Computed values

compound  space group  case  functional  remark  total energy minus that of the P3̄m1 configuration in which 29% of pairs are unlike [meV per atom]
Ge2Sb2Se5  P-3m1  P-3m1 order with 43% unlike pairs  revTPSS  doubtful: it includes the strain energy of another functional's geometry  17.65